Simulation summary

## Ca1 P2 Ru2 (Fmmm)
PBEsol results
remark: doubtful: it relaxed to a cell whose proportions differ from the given one's by over 8%
volume: 15.7 Å³ per atom

## Mo2 Se6 W1 (Cm), at 0.5 GPa
PET-OMat-S+D3(BJ) (machine-learned potential) results
remark: without LO-TO splitting
highest zone-center phonon frequency: 336 cm⁻¹

## Hg2 Se4 Si1 (I-4)
MACE-MPA-0 (machine-learned potential) results
formation energy: -0.31 eV per atom

## Ca3As2P (P-62m)
SevenNet-0 (machine-learned potential) results
shear modulus (Hill average): 20.31 GPa
Young's modulus (Hill average): 53.42 GPa
elastic constant C11: 77.29 GPa
elastic constant C12: 36.53 GPa
elastic constant C13: 32.98 GPa
elastic constant C33: 74.45 GPa